Compound & System & Functional & Remark & Result \\
\hline
amorphous In-Ga-Zn oxide (In:Ga:Zn = 1:3:2) & Ga atom (bonded to 4 O at 1.82 to 1.92 Å), defect-free, quenched sample 7 & LAK on r2SCAN geometries & such values missed their lab check; a learned potential made the glass & quadrupole interaction constant C_Q of the ⁷¹Ga nucleus 20.5 MHz \\
reduced-density amorphous InGaZnO$_4$ (ρ = 5.53 g cm⁻³) & Ga atom (bonded to 4 O; 2.89 Å from the defect) at an O vacancy (charge +2; the missing O was bonded to 2 Ga and 2 Zn; nearest metals Zn at 2.1 Å, Ga at 2.3 Å, Ga at 2.4 Å, Zn at 2.4 Å and Ga at 2.9 Å) & HSE06 on r2SCAN geometries & such values missed their lab check; a learned potential made the glass & quadrupole interaction constant C_Q of the ⁷¹Ga nucleus -21.3 MHz \\
a-In–Ga–Zn–O with cation ratio In:Ga:Zn = 3:1:2 & Ga atom (bonded to 4 O; 3.70 Å from the defect) at an O vacancy holding one H (charge +1; as H on metal; the missing O was bonded to 3 In and 1 Zn; nearest metals Zn at 1.8 Å, In at 2.1 Å, In at 2.5 Å, In at 2.6 Å and Zn at 3.6 Å) & HSE06 on r2SCAN geometries & such values missed their lab check; a learned potential made the glass & quadrupole interaction constant C_Q of the ⁷¹Ga nucleus 12.7 MHz \\
amorphous Ga-Zn oxide (Ga:Zn = 5:1) & Ga atom (bonded to 5 O; 3.71 Å from the defect) at an O vacancy (charge +2; the missing O was bonded to 2 Ga and 1 Zn; nearest metals Ga at 2.0 Å, Zn at 2.4 Å, Ga at 2.9 Å, Ga at 3.0 Å and Ga at 3.1 Å) & DFT (r2SCAN) & such values missed their lab check; a learned potential made the glass; includes a lasting rearrangement of the glass & quadrupole interaction constant C_Q of the ⁷¹Ga nucleus -10.7 MHz; quadrupolar asymmetry parameter η$_Q$ 0.61 \\
amorphous In-Ga-Zn oxide (In:Ga:Zn = 1:2:1) & Ga atom (bonded to 4 O; 3.29 Å from the defect) at an O vacancy holding two H (charge 0; as two H on metals; the missing O was bonded to 1 In, 2 Ga and 1 Zn; nearest metals Ga at 1.8 Å, Ga at 2.1 Å, In at 2.1 Å, Zn at 2.6 Å and Zn at 3.6 Å) & LAK on r2SCAN geometries & such values missed their lab check; a learned potential made the glass & quadrupole interaction constant C_Q of the ⁷¹Ga nucleus 18.3 MHz \\
a-Ga$_2$O$_3$ & Ga atom (bonded to 4 O; 2.65 Å from the defect) at an O vacancy holding one H (charge -1; as H on metal; the missing O was bonded to 3 Ga; nearest metals Ga at 1.6 Å, Ga at 1.6 Å, Ga at 2.1 Å, Ga at 3.3 Å and Ga at 3.4 Å) & LAK on r2SCAN geometries & such values missed their lab check; a learned potential made the glass; metals trap two of the electrons, and in HSE06 such forms are almost never as stable as charge +1 & quadrupole interaction constant C_Q of the ⁷¹Ga nucleus -12.5 MHz \\
amorphous In-Ga oxide (In:Ga = 1:1) & Ga atom (bonded to 4 O; to 5 O without the defect; 2.44 Å from the defect) at interstitial H (charge -1; as a hydroxyl; nearest metals Ga at 2.4 Å, Ga at 2.4 Å, Ga at 2.6 Å, In at 2.9 Å and In at 3.1 Å) & LAK on r2SCAN geometries & such values missed their lab check; a learned potential made the glass; it may ionize in a larger cell; metals trap two of the electrons, and in HSE06 such forms are almost never as stable as charge +1; includes a lasting rearrangement of the glass & quadrupole interaction constant C_Q of the ⁷¹Ga nucleus 8.8 MHz \\